{"formula": "clean AlN(11-20) surface", "case": "reaction Si2H6(g) → SiH3* + SiH3* (dissociative adsorption; SiH3 goes to the N atom and SiH3 to the Al atom) at two bonded surface atoms (bare Al and bare N), 1.07 nm² cell", "xc": "r2SCAN+rVV10", "remark": "charges from the smooth valence density", "total Bader charge of the incoming gas-phase atoms at the transition state [e]": -0.06, "total Bader charge of the atoms that came from the gas, with the products adsorbed [e]": -0.05}
{"formula": "hydroxylated ZrO2(-111) (monoclinic) bearing 2.3 terminal OH/nm², 2.3 bridging OH/nm² and 2.3 H2O/nm²", "case": "etch step HF(g) → F (on 1 Zr) + H (on 1 O) (HF splitting its H-F bond, starting over Zr and O), 1.33 nm² cell", "xc": "r2SCAN+rVV10", "remark": "charges from the smooth valence density", "summed Bader partial charge of the atoms supplied by the gas (transition state) [e]": -0.11, "total Bader charge of the gas-derived atoms in the adsorbed product state [e]": -0.09}